Calculated properties

According to r2SCAN on HSE06 geometries, a Sn–Mg defect pair (Sn<sub>Ga</sub>–Mg<sub>Ga</sub>) in beta-Ga<sub>2</sub>O<sub>3</sub> (C2/m) (charge +1, spin 1/2, on the Ga site with 6 O at a mean 2.00 Å and the Ga site with 6 O at a mean 2.00 Å, about C1 symmetry, nucleus: O with 2 Ga at 1.81 to 1.82 Å and 1 Mg at 1.98 Å, 2.89 Å from the atom with the most spin) (remark: in a test radical the isotropic part was over 25% off the all-electron value) has an isotropic ¹⁷O hyperfine coupling a of -8.79 MHz and an axial ¹⁷O hyperfine coupling b (A∥ = a + 2b) of -9.88 MHz.
According to LAK on r2SCAN geometries, Si_Zn-doped MgZnO<sub>2</sub> (Pmc2_1, 3.12% of Zn sites, 6.6×10^20 cm^-3) (ordered alloy, neutral dopants in a periodic supercell, undoped r2SCAN lattice parameters, without SOC) (remark: the same calculation in HSE06 missed its lab check) has a calculated change in the band gap on doping (between the host-like band edges) of -0.092 eV.